First-principles data

PBEsol+DMFT predicts that Zr$_6$Mn$_2$FeRh$_3$ [Cmmm, no. 65] has a largest long-lived d-shell local moment in the paramagnetic state of 0.556 Bohr magnetons, a max. d-shell μ$_{inst}$ of 1.829 Bohr magnetons and a ratio of the quasiparticle effective mass to the band mass of 1.342.
PBEsol+DMFT predicts that TiZrGe$_2$Si$_2$ [F222, no. 22] has a largest long-lived d-shell local moment in the paramagnetic state of 0.082 Bohr magnetons, a max. d-shell μ$_{inst}$ of 1.621 Bohr magnetons and a ratio of the quasiparticle effective mass to the band mass of 1.063.
PBEsol+DMFT predicts that LuZrTi$_4$Co$_6$ [I4/mmm, no. 139] has a largest long-lived d-shell local moment in the paramagnetic state of 0.476 Bohr magnetons, a max. d-shell μ$_{inst}$ of 1.618 Bohr magnetons and a ratio of the quasiparticle effective mass to the band mass of 1.662.
PBEsol+DMFT gives TaVB$_4$ [P6/mmm, no. 191] a largest long-lived d-shell local moment in the paramagnetic state of 0.232 Bohr magnetons, a max. d-shell μ$_{inst}$ of 1.796 Bohr magnetons and a ratio of the quasiparticle effective mass to the band mass of 1.177.
PBEsol+DMFT gives TiCd$_2$ [P6/mmm, no. 191] a largest long-lived d-shell local moment in the paramagnetic state of 0.889 Bohr magnetons, a max. d-shell μ$_{inst}$ of 1.975 Bohr magnetons and a ratio of the quasiparticle effective mass to the band mass of 1.719.
PBEsol+DMFT predicts that SrPtNi [Imma, no. 74] has a largest long-lived d-shell local moment in the paramagnetic state of 0.172 Bohr magnetons, a max. d-shell μ$_{inst}$ of 0.969 Bohr magnetons and a ratio of the quasiparticle effective mass to the band mass of 1.511.
PBEsol+DMFT gives La$_2$NiZn [Amm2, no. 38] a largest long-lived d-shell local moment in the paramagnetic state of 0.044 Bohr magnetons, a max. d-shell μ$_{inst}$ of 1.010 Bohr magnetons and a ratio of the quasiparticle effective mass to the band mass of 1.057.
PBEsol+DMFT gives SrNi$_2$Si$_2$N [Fmmm, no. 69] a largest long-lived d-shell local moment in the paramagnetic state of 0.060 Bohr magnetons, a max. d-shell μ$_{inst}$ of 0.973 Bohr magnetons and a ratio of the quasiparticle effective mass to the band mass of 1.165.